Simulation summary

When La3MnBi5 in P63/mcm is calculated with r2SCAN, the shear modulus is 18 GPa and the Young's modulus is 48 GPa.

When antiperovskite InLa₃N in #221 is calculated with r2SCAN, the magnetic moment is 0.00 μB per atom.

When the (201) surface of Rh2InSi in Pnma is calculated with r2SCAN, the work function is 4.52 eV.

We ran G0W0@HSE06 on V₂ZrO₆ in #8 and found that its least direct gap within one spin by G0W0 from HSE06 is 2.98 eV, its splitting of the conduction edge between the spins by G0W0 from HSE06 is 0.00 eV, its band gap by G0W0 from HSE06 is 2.94 eV and its splitting of the valence edge between the spins by G0W0 from HSE06 is 0.00 eV.

When La₂PbO₂ in #139 is calculated with r2SCAN, the formation energy is -2.76 eV per atom.

When SnGa₂MgN₄ in #82 is calculated with r2SCAN, the volume is 12.6 Å³ per atom.

We ran r2SCAN on a (213̄1)-oriented Ir₃CaB₂ surface in #191 and found that its work function is 4.06 eV.

When a (102)-oriented InKSe₂ surface in #122 is calculated with r2SCAN, the surface energy is 0.37 J/m².

When Al₂GeO₅ in #58 is calculated with GW (G0W0@r2SCAN), the calculated band gap is 7.18 eV.

We ran r2SCAN on Bi₂ZnZr₆ in #189 and found that its bulk modulus is 108 GPa.

When Ir₅CoMg₂B₂ in #127 is calculated with r2SCAN, the formation energy is -0.44 eV per atom.

When PbNi₂Si in #57 is calculated with r2SCAN, the calculated band gap is 0.00 eV.

We ran HSE06 on copper aluminum telluride in #122 and found that its calculated least direct gap is 2.20 eV and its calculated band gap with spin-orbit coupling is 1.99 eV. Measurements on it find a band gap of 2.06 eV (approximate) and a band gap of 2.06 eV.

We ran r2SCAN on the (30-31) surface of Au5Tl in P6/mmm and found that its work function is 4.38 eV.

We ran diffusion Monte Carlo on cohesion (with LDA's fixed nodes) on SbTeBr in P3m1 and found that its cohesive energy by diffusion Monte Carlo is 2.503 eV per atom.

We ran r2SCAN+rVV10 on HT-clinoenstatite magnesium metasilicate and found that its density is 3.13 g/cm³, its energy above competing phases is 11 meV/atom and its cohesive energy is 6.14 eV/atom. Experimentally, MgSiO3 (phase not stated) has a density of 3.21 g/cm³ (293 K).

When NaGeSbTe₃ in #156 is calculated with G0W0@r2SCAN, before the exciton, the calculated band gap by G0W0, before the exciton is 1.26 eV.

When Mo₂CaO₄ in #227 is calculated with r2SCAN+U, the volume is 13.6 Å³ per atom.

We ran r2SCAN on Fe3Ir8 in C2/m and found that its largest atomic moment is 3.17 μB, its magnetisation is 0.25 T, its size of the spin polarisation at Fermi level is 10 % and its lead of parallel spins over the best other order is -32 meV per magnetic atom.

When VNbP in #62 is calculated with r2SCAN, the density is 6.94 g/cm³, the energy above competing phases is -87 meV/atom, the cohesive energy is 5.82 eV/atom and the states at Fermi level is 0.60 per eV per atom.

When VTe2 in C2/m is calculated with r2SCAN+rVV10 (remark: the magnetic order is undecided), the magnetic moment is 0.43 μB per atom.

We ran r2SCAN on the (110) surface of Th3Si2 in P4/mbm and found that its surface energy is 1.54 J/m².

We ran r2SCAN on Ca3Ta5O15 in P4/mbm and found that its formation energy is -3.17 eV per atom.

We ran r2SCAN+rVV10 on tricesium hexafluoroscandate in #14 (no spin) and found that its formation energy is -3.60 eV per atom.